According to rev-vdW-DF2, monoclinic AsOFCl2 [P21/c, monoclinic] (remark: doubtful) has a hole mass (harmonic mean over directions) of 5.928 m_e. According to mBJ, monoclinic In4SiO8 [C2/m, monoclinic] (remark: doubtful) has a hole mass (harmonic mean over directions) of 6.364 m_e. According to r2SCAN, orthorhombic indium monosulfide (InS) [Pnnm, orthorhombic] (shear strain of +4.5% between the [010] and [001] directions) has a hole mass (harmonic mean over directions) of 0.552 m_e, an energy relative to the unstrained cell of 2.889 meV/atom and a shear stress of 0.831 GPa. At the PBEsol level, orthorhombic Mg2Cd3S3Se2 [Imm2, orthorhombic] shows a hole mass (harmonic mean over directions) of 0.431 m_e. At the PBEsol level, rhombohedral LaAlP2O6 [R-3m, rhombohedral] (lattice fixed to that of LaAlB2O6) (remark: doubtful) shows a hole mass (harmonic mean over directions) of 1.831 m_e. According to HSE06, monoclinic Rb3Nb2S11 [C2/c, monoclinic] (lattice fixed to that of K3Nb2S11) (remark: doubtful) has a hole mass (harmonic mean over directions) of 8.031 m_e. At the rVV10 level, triclinic nitrogen dioxide (NO2) [P-1, triclinic] (remark: doubtful) shows a hole mass (harmonic mean over directions) of 1.169 m_e. According to PBEsol, tetragonal CsCuBr2 [P4/nmm, tetragonal] (remark: doubtful) has a hole mass (harmonic mean over directions) of 1.197 m_e.